Calculated properties

NbAlO₄ (space group Cmmm, #65), uniaxial [100] strain of -3%; SCAN+rVV10; strain energy per atom: 19.25 meV atom⁻¹; applied uniaxial stress (σ > 0 for tension): -20.15 GPa
wurtzite GaP, (101̄0) in-plane biaxial strain of -1.5%; PET-OMat-S (machine-learned potential); strain energy per atom: 4.915 meV atom⁻¹; ⟨σ_∥⟩ (tension positive): -2.559 GPa
o-HfO₂ (space group Pca2₁, #29), +1% strain along [100], no Poisson relaxation; optPBE-vdW; strain energy per atom: 1.060 meV atom⁻¹; applied uniaxial stress (σ > 0 for tension): 3.349 GPa
GaIn₂AsSb₂ (space group P3m1, #156), under biaxial strain of +1.5% in the (0001) plane, other dimensions fixed; r²SCAN; strain energy per atom: 5.110 meV atom⁻¹; ⟨σ_∥⟩ (tension positive): 1.707 GPa
Al₂GaN₃ (space group P3m1, #156), (0001) in-plane biaxial strain of +2%; GGA-PBEsol; strain energy per atom: 11.78 meV atom⁻¹; ⟨σ_∥⟩ (tension positive): 8.802 GPa
SnSi5 (space group I-4m2), +1.2% uniaxial strain along [110]; GFN1-xTB (tight binding); strain energy per atom: 0.777 meV atom⁻¹; applied uniaxial stress (σ > 0 for tension): 0.899 GPa
Hg₂GeSiAs₄ (space group I4̄, #82), uniaxial [001] strain of -1%; HSE; strain energy per atom: 0.457 meV atom⁻¹; applied uniaxial stress (σ > 0 for tension): -0.580 GPa
CdCs₂S₂ (space group Ibam, #72), (010) in-plane biaxial strain of +0.8%; MACE-MPA-0 (machine-learned potential); strain energy per atom: 0.567 meV atom⁻¹; ⟨σ_∥⟩ (tension positive): 0.312 GPa